First-principles data

Crystal & Space group & Method & V/N [Å³/atom] \\
\hline
PbCa$_{2}$Se$_{3}$ & P$\bar{3}$m1 & WC & 27 \\